DFT results

ZrO2: monoclinic ZrO2 with 1 H added, in charge state +1, structure 49d27b was studied in r²SCAN, where its relative energy (starting structure = 0) equals -0.52 eV.
Within VASP (PBE), Rh on Rh(100), at 520 K and 60 ML/s is found to have a surface diffusion barrier on terraces of 0.800 eV, an energy barrier for descending a step of 1.03 eV, a log10 island density (cm^-2) of 13.32, a bare area fraction of the seed at θ = 1 ML of 27.0 % and a fraction of atoms that exchange places with seed atoms of 0.0 %.